Simulation summary

compound	system	functional	mean Bader net atomic charge on ytterbium [e]	mean Bader net atomic charge on hafnium [e]	mean Bader net atomic charge on oxygen [e]
antipolar orthorhombic (Pbca) HfO2 with Yb on 12.5% of the cation sites and compensating vacancies on 3.12% of the O sites	stress-free, one quasi-random Hf28Yb4O62 cell	r²SCAN+rVV10	2.22	2.72	-1.37